{"compound": "tetragonal CaLa2Zn3", "space_group": "P4/mmm, tetragonal", "system": "V_Ca^{×} defect, 24-atom cell, from the pure elements", "method": "r2SCAN+SOC", "remark": "doubtful: it includes the strain energy of another functional's geometry", "formation enthalpy [eV]": 2.10}
{"compound": "Li2PtH6", "space_group": "Fm-3m", "system": "(111) surface, 11.4 Å film", "method": "DFT-r2SCAN", "computed lowest direct bandgap [eV]": 3.978}
{"compound": "trigonal Ga3AlPAs3", "space_group": "P3m1, trigonal", "system": "S_P defect, 1 in 4", "method": "DFT-r2SCAN", "remark": "doubtful", "net spin magnetic moment per cell [μB]": 0.443, "max. atomic spin moment ms [μB]": 0.038}
{"compound": "monoclinic Sr2CoReO6", "space_group": "P21/c, monoclinic", "system": "F_O defect (site 1 of 3), 1 in 24", "method": "r2SCAN+rVV10", "remark": "not the ground state; doubtful", "net spin magnetic moment per cell [μB]": 9, "max. atomic spin moment ms [μB]": 2.597}
{"compound": "tetragonal LaIrSiP", "space_group": "P4/nmm, tetragonal", "method": "DFT-HSE06", "DOS near EF (about ±0.4 eV) [states/eV per atom]": 0.266}
{"compound": "tetragonal Sc2InN3", "space_group": "P4/nmm, tetragonal", "system": "(100) facet, 8.0 Å film", "method": "DFT-PBEsol", "surface energy σ [J m-2]": 2.53}
{"compound": "tetragonal NbMoN", "space_group": "P4/nmm, tetragonal", "system": "(100) facet, 12.3 Å film", "method": "DFT-r2SCAN", "surface energy σ [J m-2]": 3.23}
{"compound": "CdI2-type calcium iodide", "space_group": "P-3m1, trigonal", "system": "atomically thin sheet, 4 layers", "method": "r2SCAN+D3(BJ)", "IP [eV]": 6.84}